First-principles data

formula, symmetry, theory, single-crystal elastic constant C33 [GPa], single-crystal elastic constant C44 [GPa], Poisson's ratio (Voigt–Reuss–Hill average), isotropic aggregate VP [km s⁻¹], S-wave velocity of the polycrystalline material [km s⁻¹], Debye temperature ΘD from the average sound velocity [K]
ScHfN2, P6_3/mmc, DFT (PBEsol), 488.0, 132.4, 0.225, 6.976, 4.156, 609.8